Calculated properties

TASK run on Sr2SnO4 (space group P42/ncm), Re substituting for Sn, 1 in 4 finished: calculated gap between the highest occupied and lowest unoccupied levels = 2.119 eV
DFT (LDA) run on orthorhombic HfNb2TiO8 (100) (space group Cmm2), 10.1 Å thin film (remark: doubtful: the cells may differ in a second way, such as a distortion that only some of them made, so their differences needn't come from the stated change) finished: calculated bandgap = 0.0 eV